DFT results

Ac4N2SeO2 [#12] was studied in r2SCAN meta-GGA, where its E_form equals -2.25 eV/atom. Within r2SCAN meta-GGA, intermetallic Mg2CdSc6Ga3 [#65] is found to have a lowest zone-center optical phonon frequency (negative if imaginary) of 52.21 cm-1. Within HSE06 hybrid DFT, HfNiCuIn [F-43m] is found to have an atomic volume of 15.7 Å³ per atom. BaSb2As2O11 [#166] was studied in r2SCAN+D3(BJ) (remark: without LO-TO splitting), where its ω_max(Γ) equals 1071 cm-1.